DFT results

Crystal, Space group, Functional, Remark, Formation energy [eV/atom]
ZrNbN2, Pmmn, optB88-vdW, doubtful: it includes the strain energy of another functional's geometry, -1.78
SnHfSi2O7, C2, PBEsol, -, -2.72
AlGeTe2, R-3m, SCAN, -, -0.13
ordered SnSe0.5S1.5, R-3m, rev-vdW-DF2, -, -0.48